{"compound": "hexagonal Sc3Pd3SbAs2", "space_group": "P-62m", "method": "DFT (r2SCAN)", "mass per unit volume [g/cm³]": 7.41, "formation energy ΔE_cp relative to the most competing phases [meV per atom]": 41, "atomisation energy per atom [eV atom⁻¹]": 4.78, "DOS(E_F) [per eV per atom]": 0.15}
{"compound": "triclinic PbBeSiO4", "space_group": "P1", "method": "DFT-PBE", "calculated direct band gap [eV]": 4.08}
{"compound": "AgMn2BS4", "space_group": "Pmn21", "system": "transition: Néel", "method": "r²SCAN linear response", "molecular-field Néel point from a linear-response calculation [K]": 384, "Weiss temperature from linear-response exchange parameters [K]": -445, "magnon bandwidth from linear-response theory [meV]": 41, "spin-wave speed c from linear-response exchange parameters [km s⁻¹]": 20.2}
{"compound": "orthorhombic erbium aluminum germanide Er2AlGe2", "space_group": "Immm", "method": "DFT (r2SCAN)", "remark": "4f levels left out", "calculated band gap [eV]": 0.00}
{"compound": "K3Tl7Cl10", "space_group": "Cm", "method": "r²SCAN+rVV10", "volume [Å³/atom]": 34.5}
{"compound": "tetragonal vanadium manganese silicide VMnSi", "space_group": "P4/nmm", "method": "DFT-PBE", "maximum atomic magnetic moment μ_max [Bohr magnetons]": 1.61, "μ_0M [T]": 0.00, "unsigned degree of spin polarisation at E_F [%]": 0.0, "energy of the lowest non-ferromagnetic order relative to the ferromagnetic state [meV per magnetic atom]": -14}
{"compound": "TlSmTe2", "space_group": "R-3m", "method": "hybrid DFT (HSE06)", "remark": "4f levels left out", "calculated direct band gap [eV]": 1.84}
{"compound": "cubic silver bismuth disulfide", "space_group": "Fd-3m", "method": "DFT-PBE", "total magnetic moment per atom [μB/atom]": 0.00}
{"compound": "tetragonal intermetallic Mn6Ru2Pt", "space_group": "I4/mmm", "method": "DFT (r2SCAN)", "mass per unit volume [g/cm³]": 9.51, "atomisation energy per atom [eV atom⁻¹]": 4.44, "DOS(E_F) [per eV per atom]": 0.65}
{"compound": "monoclinic V4C2N", "space_group": "C2", "method": "DFT (r2SCAN)", "total magnetic moment per atom [μB/atom]": 0.00}
{"compound": "trigonal Cs2Ce(PO4)2", "space_group": "P-3m1", "method": "DFT (r2SCAN)", "calculated band gap [eV]": 1.75}
{"compound": "trigonal sodium lanthanum mercury fluoride NaLaHgF6", "space_group": "P3", "method": "DFT (r2SCAN)", "electronic contribution to the dielectric constant from r2SCAN": 2.75}
{"compound": "cubic potassium strontium uranium oxide K4SrU3O12", "space_group": "Im-3m", "method": "DFT (r2SCAN)", "mass per unit volume [g/cm³]": 5.80, "formation energy ΔE_cp relative to the most competing phases [meV per atom]": -9, "atomisation energy per atom [eV atom⁻¹]": 5.82}
{"compound": "cubic ruthenium tin arsenide Ru3Sn3As4", "space_group": "Im-3m", "method": "DFT (r2SCAN)", "total magnetic moment per atom [μB/atom]": 0.00}
{"compound": "trigonal hafnium niobium carbide HfNb2C3", "space_group": "P-3m1", "method": "DFT (r2SCAN)", "ΔH_f [eV atom⁻¹]": -0.80}
{"compound": "orthorhombic gadolinium magnesium aluminum telluride GdMgAlTe4", "space_group": "I222", "method": "DFT (r2SCAN)", "volume [Å³/atom]": 32.1}